Crystal & Symmetry & System & Functional & Remark & Result \\
\hline
GaInS$_3$ & Cmc2$_1$, no. 36 & Ga self-interstitial & r2SCAN+rVV10 with HSE06 band edges & further charges may be stable & E$_{ZPL}$ (electron capture, initial charge +2) 1.50 eV; Franck-Condon shift d$_{FC}$ for capture of an electron by a center of charge +2 0.34 eV; average vibrational quantum for electron capture by a centre of charge +2 29 meV; lower bound on the HR factor for electron capture at charge +2 11.6; classical nonradiative multiphonon (NMP) barrier for electron capture in charge state +2 1.00 eV; emission peak energy for radiative electron capture in charge state +2 1.16 eV \\
(101) CdPt$_2$Sr$_2$ surface & Immm, no. 71 & top layer a half-occupied layer of Cd, then Sr & r2SCAN & - & surface energy per unit area 0.80 J m-2 \\
cubic Sc$_2$O$_3$ & - & F–H complex (F$_{O}$–H$_{i}$) & HSE06 & shallow levels aren't counted & maximum stable defect charge q 2 e; most negative stable charge state -2 e \\
(10-10) ZnMg$_2$As$_2$ surface & P3m1, no. 156 & top layer a half-occupied layer of Mg, then ZnAs, from the bulk band edges & r2SCAN & - & E$_{vac}$ − E$_{VBM}$ 4.14 eV \\
Mn$_2$Cl$_3$F & C2/m, no. 12 & - & r2SCAN+U+rVV10 & - & net magnetic moment μ 0.00 μ_B/atom \\
full-Heusler SnHfCo$_2$ & - & neutral Co-site vacancy, under cobalt-rich conditions & r2SCAN & - & E$_f$ 0.80 eV \\
β-Si$_3$N$_4$ & - & Al–O complex (Al$_{Si}$–O$_{N}$) & r2SCAN & the host may rearrange around Al_Si–O_N(-2) & metastable E(−1/−2) - E$_{VBM}$ 3.61 eV \\
V$_2$Te$_2$O$_9$ & P2$_1$/c, no. 14 & Mo substituting for vanadium, Wyckoff 4e, x = -0.0, y = 0.25, z = 0.04 & DD-RSH-CAM & further charges may be stable & E(+1/0) - E$_{VBM}$ 1.82 eV; E$_{CBM}$ - E(+1/0) 2.47 eV \\
SnI$_4$O$_{12}$ & P-1, no. 2 & N substituting for O, Wyckoff site 2i, x = 0.21, y = 0.06, z = 0.2 & r2SCAN+rVV10 with HSE06 band edges & - & E$_{ZPL}$ (electron capture, initial charge 0) 2.51 eV; Franck-Condon shift d$_{FC}$ for capture of an electron by a center of charge 0 2.30 eV; average vibrational quantum for electron capture by a centre of charge 0 45 meV; classical nonradiative multiphonon (NMP) barrier for electron capture in charge state 0 0.00 eV \\
Ta3Ni2Si & Fd-3m & (100) surface, ending in half a plane of Si over 2 Ni & r2SCAN & - & work function Φ 4.80 eV \\
Ti6ZnBi & Pm-3 & (111) surface, ending in half a plane of Zn over 3 Ti & r2SCAN & - & isotropic part of the surface stress tensor (positive for tension) 0.3 N/m \\
(010) WO$_3$ surface & P2$_1$/c, no. 14 & top layer W, then O & r2SCAN & - & calculated surface band gap 2.12 eV \\